{"compound": "Mg₂In₂Se₅", "space_group": "P3̄m1, No. 164", "system": "tin-on-indium substitution, at the chemical potential limit most favorable to the defect", "method": "r2SCAN+rVV10 with HSE06 band edges", "remark": "further charges may be stable", "defect formation energy at mid-gap [eV]": 0.40}
{"compound": "La₂Si₂O₇", "space_group": "P1, No. 1", "system": "lanthanum vacancy, 1a site, fractional coordinates 0.06, 0.53, 0.48, growth limit where the defect forms most readily", "method": "r2SCAN with HSE06 band edges", "defect formation energy at mid-gap [eV]": 0.83}
{"compound": "GaAlTe₃", "space_group": "Cc, No. 9", "system": "nitrogen-on-tellurium substitution, 4a site, fractional coordinates 0.36, 0.42, 0.62, growth limit where the defect forms most readily", "method": "r2SCAN+rVV10 with HSE06 band edges", "defect formation energy at mid-gap [eV]": 2.18}
{"compound": "In₄AsP₃", "space_group": "P4̄3m, No. 215", "system": "hydrogen in an interstitial position, at the chemical potential limit most favorable to the defect", "method": "r2SCAN+rVV10 with HSE06 band edges", "remark": "further charges may be stable", "defect formation energy at mid-gap [eV]": 1.47}